SnS-type Pb2STe monolayer, PbS side up and PbTe side down, off-centring reoriented along the zigzag axis, fixed polar-form cell
functional: r2SCAN meta-GGA
remark: not checked against measurements
energy referenced to the polar state: 52.31 meV per 4-atom cell

monolayer SnSiSeTe in the SnS structure (Si, Se above, Sn, Te below), undisplaced configuration, polar-phase lattice constants
functional: HSE06 on r²SCAN+rVV10 geometries
remark: not checked against measurements
energy referenced to the polar state: 928.56 meV per 4-atom cell

monolayer SnS in the SnS-type structure, at +4% strain along the armchair axis with the other axis held, in a form that is relaxed from a start with the two planes slid opposite ways, and the metals close together between the chalcogens, on the polar form's lattice
functional: r²SCAN+rVV10
remark: not checked against measurements
energy referenced to the polar state: 295.13 meV per 4-atom cell

an SnS-type monolayer of SnGeSSe (Ge and S above, Sn and Se below), in a form with the polar displacement along the diagonal, on its own relaxed lattice
functional: DFT (PBEsol)
remark: not checked against measurements
energy referenced to the polar state: 30.42 meV per 4-atom cell